DFT results

CaLaRhAu (Amm2); r2SCAN meta-GGA; 44 component of the elastic stiffness tensor in Voigt notation: 23.3 GPa; 55 component of the elastic stiffness tensor in Voigt notation: 25.9 GPa; 66 component of the elastic stiffness tensor in Voigt notation: 30.1 GPa
C9H15N5O3 (P-1); r2SCAN+rVV10; 24 component of the elastic stiffness tensor in Voigt notation: -4.5 GPa; 25 component of the elastic stiffness tensor in Voigt notation: -0.1 GPa; 26 component of the elastic stiffness tensor in Voigt notation: 13.2 GPa; 34 component of the elastic stiffness tensor in Voigt notation: -5.5 GPa; 35 component of the elastic stiffness tensor in Voigt notation: 6.0 GPa; 36 component of the elastic stiffness tensor in Voigt notation: -1.8 GPa